Calculated properties

crystal  case  theory  remark  net per-cycle Ru growth at 200 °C [atoms/nm²]  net per-cycle Ru growth at 300 °C [atoms/nm²]
thermal ALD of Ru on the Ru(0001) surface from alternating pulses of [RuCl2(CO)3]2 and SiH4  doses: 10 Pa for 2 s then 100 Pa for 10 s, with 5 s purges  a mean-field microkinetic model on optB88-vdW//rev-vdW-DF2 (worse than guessing on published processes)  this model missed its lab check; the model has no sink for the precursor's carbon, so any that stays limits growth; some by-products' volatility is assumed; self-limited growth  22  22